Calculated properties

## trigonal LiNaIBr (space group P3m1)
DFT-HSE06 results
E_form: -1.52 eV/atom

## trigonal RhBa₂ (space group P3̄m1)
DFT-PBE results
E_form: -0.17 eV/atom